DFT results

r2SCAN+D3(BJ) gives ZrSe3 (zirconium triselenide) [Cmcm, no. 63] a distance from Zr to its farthest first-shell neighbor of 2.878 Å.